First-principles data

- SnGeSi2O8 (space group C2): DFT-PBE (remark: doubtful: the cell and its end members may not have kept one structure) energy of mixing from GeSiO4 and SnSiO4 in the F222 structure -1.382 meV/atom